Calculated properties

Task: estimate the RPBE ΔSCF on r2SCAN+rVV10 geometries result for a surface Co atom (bonded to 9 Co, and to C and Al of the adsorbate; 0.1 Å above the adsorbate-free surface's top heavy atom) beside the adsorbed product of the step AlMe* → Al* + Me* (earlier: AlMe3 monomer dissociates at its bond to Me, then the fragment gives Me to the face) on clean Co(0001) surface (θ = 1.19 nm⁻²) (remark: its lab check passed, but had no case like this; the product may have lower forms; about the mean of a spin-split line).
Answer: ΔBE(Co 2p3/2) vs. the substrate peak -0.19 eV

Q: What does PBE0-D3(BJ) on r2SCAN+rVV10 geometries give for one Kr atom in glassy LaAlO$_{3}$ (at one cell's bottleneck, in a ring of 1 Al, 4 La and 5 O atoms, centred 1.32 Å from the nearest atom of the undisturbed glass, closest contact Kr to O 2.73 Å) (remark: not checked against measurements; a learned potential made the glass; bonds of the glass change; a lower path may be missing; counted from a lower form of the glass)?
A: The energy barrier for diffusion along the easiest path through the glass (highest point minus lowest-energy site) is 4.01 eV.

Q: What does r2SCAN on HSE06 geometries give for a defect pair of a B-for-Mg substitution and a Na-for-Mg substitution (BMg–NaMg) in magnesium oxide (MgO) (charge +1, spin 1/2, about C1 symmetry, nucleus: O with 6 Mg at 2.10 to 2.17 Å, 2.68 Å from the atom with the most spin) (remark: in a test radical the isotropic part was over 25% off the all-electron value)?
A: The ¹⁷O isotropic hyperfine coupling constant is -23.6 MHz and the ¹⁷O dipolar hyperfine coupling T (A∥ = a$_{iso}$ + 2T) is -24.3 MHz.

Task: estimate the r2SCAN + T-matrix and Boltzmann transport result for a substitutional Na atom (NaGe) in germanium (Ge) (1×10²⁰ cm⁻³ defects in the -3 charge state, Na displaced on relaxation into an interstitial–vacancy-like pair, without phonon–carrier scattering) (remark: this method missed its lab check on dopants that give free carriers; rough, as an atom is too loosely held to be harmonic).
Answer: κ$_{L}$ reduction at room temperature 60 % and extra thermal resistivity at room temperature 25 m K/kW